DFT results

Task: estimate the r²SCAN result for Ba2Br5 (#72) (remark: without LO-TO splitting).
Answer: highest optical phonon frequency at Γ 152 cm⁻¹

Task: estimate the PBEsol result for RhNi2Ag3 (#123) (with the lattice vectors of RhNi2Zn3).
Answer: minimum optical phonon frequency ω_min at the Γ point (imaginary modes negative) 133.8 cm⁻¹

Q: What does r²SCAN give for LaAuO (P4/nmm)?
A: The cell length a is 4.047 Å, the lattice parameter c is 7.552 Å, the volumetric mass density is 9.450 g/cm^3 and the average nearest-neighbor distance is 2.629 Å.

Task: estimate the PBEsol result for VSiC2 (#160) (with the lattice vectors of MoSiC2).
Answer: D(E) averaged from about 0.2 eV below to about 0.2 eV above E_F 0.583 states/eV per atom, mean Fermi velocity ⟨v_F⟩ 2.282 10⁵ m/s, direction-averaged ω_p 3.055 eV, intraband plasma energy for polarisation parallel to the basal plane 2.936 eV, ħω_p,c 3.280 eV and (ρλ)_avg over directions 14.36 10⁻¹⁶ Ω m²

Q: What does r²SCAN give for ordered Sn0.375Si0.125Ge0.5 (#8)?
A: The cell length a is 14.14 Å, the unit-cell parameter b is 4.221 Å, the lattice parameter c is 7.347 Å, the volumetric mass density is 5.189 g/cm^3, the average nearest-neighbor distance is 2.531 Å and the ∠(a, c) of the conventional cell is 99.91 deg.

Task: estimate the rVV10 result for Hf3Pt2SSe9 (P3m1) (+1% uniaxial strain along [1-100]).
Answer: strain energy 0.816 meV per atom and uniaxial stress (tension positive) 1.083 GPa

Task: estimate the PBEsol result for K2YO6I (Fm-3m).
Answer: enthalpy of formation -1.87 eV per atom

Task: estimate the SevenNet-0 (machine-learned potential) result for L12 ZnPt3 (remark: without LO-TO splitting).
Answer: highest optical phonon frequency at Γ 159 cm⁻¹